First-principles data

When HgSiSe (space group P3m1) is calculated with OFR2, the volume is 22.2 Å³/atom.